Calculated properties

crystal, symmetry, system, functional, remark, heat of formation [eV/atom], experiment
Au4Cu2LiZn2, C2/m, -, PET-OMAD-S (machine-learned potential), -, -0.22, -
RbCsH2Br4, I422, -, SCAN+rVV10, -, -1.30, -
Zn5PdPt4, P4/mmm, -, DFT-PBEsol, -, -0.57, -
Bi4Ti, P4/mcc, -, PET-OMat-S (machine-learned potential), doubtful: it relaxed to a cell whose proportions differ from the given one's by over 8%, -0.03, -
Sr2Rh, Fm-3m, -, SCAN+rVV10, doubtful: it includes the strain energy of another functional's geometry, -0.12, -
InAlGa6As6Sb2, Pm, -, vdW-DF3-opt2, doubtful: it includes the strain energy of another functional's geometry, -0.24, -
Zn2CaSb2, Amm2, -, optPBE-vdW, doubtful: it includes the strain energy of another functional's geometry, -0.38, -
AlCaSiN3, P2_1, -, DFT (LDA), doubtful: it includes the strain energy of another functional's geometry, -1.69, -
CuAg7, Cmmm, -, PET-OMat-S (machine-learned potential), -, 0.04, -
ordered CoSe1.25S0.75, R3, -, SevenNet-0 (machine-learned potential), -, -0.29, -
SnZrHf, Pnma, -, GAM, doubtful: it includes the strain energy of another functional's geometry, -0.42, -
SrZrSe3, Pnma, -, SevenNet-l3i5 (machine-learned potential), -, -1.61, -
CdZn3Cs4As4, I-42m, -, DFT-PBEsol, -, -0.41, -
Mo3CrNb2, R-3m, -, DFT-PBEsol, -, 0.09, -
Y4BS3, Cmmm, -, DFT-PBEsol, -, -1.74, -
Sb2SSe2, R-3m, "nanosheet, layer number N = 1", PET-OMat-S+D3(BJ) (machine-learned potential), -, -0.25, -
Sn3In5Au4, R3m, -, rSCAN, doubtful: it includes the strain energy of another functional's geometry, -0.21, -
HgAg2SiS3Te, Cm, -, DFT-HSE06, -, -0.35, -
PdNiCo3Fe5, Cm, -, DFT-r2SCAN, -, -0.09, -
Sn2CaTe3, P-3m1, -, DFT (LDA), doubtful: it includes the strain energy of another functional's geometry, -0.69, -
MgTi2Mo, P4/mmm, -, DFT-HSE06, doubtful: it includes the strain energy of another functional's geometry, -0.01, -
ordered Hf0.5Zr0.5N, P-6m2, -, optB88-vdW, doubtful: it includes the strain energy of another functional's geometry, -2.01, -
Nb3Ti2N5, I4/mmm, -, SevenNet-0 (machine-learned potential), -, -1.29, -
Bi2MgBa2, Ibam, -, DFT-r2SCAN, -, -1.03, -
AlAu2, Pnma, -, DFT (LDA), doubtful: it includes the strain energy of another functional's geometry, -0.38, AlAu2 (phase not stated): formation enthalpy -25 kcal/mol (298 K)
Sn4Pb4S4TeSe3, Cm, -, DFT-PBEsol, -, -0.46, -
GaIrSrBa, R3m, -, MS1, doubtful: it includes the strain energy of another functional's geometry, -0.39, -
Nb5Se2, I4/mmm, -, rVV10, -, -0.41, -
SnCa6Sr6Si5, P-6, -, DFT-r2SCAN, -, -0.54, -
Al16Ir2Ti3Hf, I4mm, -, PET-OMat-S (machine-learned potential), -, -0.48, -
Al4NiPtRu2, R-3m, -, DFT-HSE06, doubtful: it includes the strain energy of another functional's geometry, -0.97, -
CuY2Se, Cmcm, -, DFT-HSE06, doubtful: it includes the strain energy of another functional's geometry, -1.14, -